DFT results

orthorhombic AgPd₄Pt (space group Fddd, #70) was studied in r²SCAN, where its 4d-projected local density of states at the Fermi level per eV per palladium atom equals 1.02, its 5d-projected local density of states at the Fermi level per eV per platinum atom equals 1.23 and its 4d-projected local density of states at the Fermi level per eV per silver atom equals 0.15.